α-cristobalite SiO₂(101) at a hydroxyl coverage of 4.9 nm⁻² (one OH per silanol Si), reaction Sn-O-H* + SiCl4 → Sn-O-SiCl3* + HCl (next cycle's ligand exchange; following O-H* + SnCl4 → O-SnCl3* + HCl and then O-SnCl3* + H2O → O-SnCl2(OH)* + HCl and then O-SnCl2(OH)* + H2O → O-SnCl(OH)2* + HCl and then O-SnCl(OH)2* + H2O → O-Sn(OH)3* + HCl; the grafted Sn is bonded to one O and one OH of the surface), 1.63 nm² cell
functional: transition-state theory on HSE06-D3(BJ)//r2SCAN+rVV10
remark: r2SCAN+rVV10 missed its lab check on barriers; a higher saddle may lie on the way; the starting surface has a lower form
base-10 logarithm of the forward reaction rate (s⁻¹ per vacant site) for the gaseous reactant at 1 Torr and 100 °C: 1.4
base-10 logarithm of the forward reaction rate (s⁻¹ per vacant site) for the gaseous reactant at 1 Torr and 200 °C: 1.2
base-10 logarithm of the forward reaction rate (s⁻¹ per vacant site) for the gaseous reactant at 1 Torr and 300 °C: 1.1
base-10 logarithm of the forward reaction rate (s⁻¹ per vacant site) for the gaseous reactant at 1 Torr and 400 °C: 1.0
log10 of the first-order rate constant in s⁻¹ for barrier crossing from the adsorbed state at 100 °C: 5.0
log10 of the first-order rate constant in s⁻¹ for barrier crossing from the adsorbed state at 200 °C: 6.3

otherwise H-terminated Si(001)-(2×1), reaction GeH3CH3(g) → GeH2CH3* + H* (dissociative adsorption) at neighbouring atoms of two dimers in one row (bare Si and bare Si), 2.36 nm² cell
functional: transition-state theory on HSE06-D3(BJ)//r2SCAN+rVV10
remark: r2SCAN+rVV10 missed its lab check on barriers
log₁₀ of the rate of crossing the barrier from the gas, per free site, in s⁻¹, at p = 1 Torr and T = 400 °C: 4.2
log₁₀ of the rate of crossing the barrier from the gas, per free site, in s⁻¹, at p = 1 Torr and T = 600 °C: 3.7
log₁₀ of the rate of crossing the barrier from the gas, per free site, in s⁻¹, at p = 1 Torr and T = 800 °C: 3.5
log₁₀ of the rate of crossing the barrier from the gas, per free site, in s⁻¹, at p = 1 Torr and T = 1000 °C: 3.3
log₁₀ of the first-order rate constant for reaction from the adsorbed state, in s⁻¹, at 400 °C: 11.3
log₁₀ of the first-order rate constant for reaction from the adsorbed state, in s⁻¹, at 600 °C: 11.4

Ge(100)-(2×1):H with one H per dimer atom, etch step (*Ge)2(*GeH)Ge(NH2) + HCl(g) → (*Ge)2GeCl(NH2) + *GeH2 (HCl breaking the Ge-Ge dimer bond), 1.28 nm² cell
functional: transition-state theory on HSE06-D3(BJ)//r2SCAN+rVV10 with a ωB97M-V cluster correction
remark: r2SCAN+rVV10 missed its lab check on barriers; a higher saddle may lie on the way
base-10 logarithm of the reaction rate in s⁻¹ per unoccupied site, starting from the gaseous reactant at 1 Torr and 250 °C: -7.4
base-10 logarithm of the reaction rate in s⁻¹ per unoccupied site, starting from the gaseous reactant at 1 Torr and 600 °C: -3.2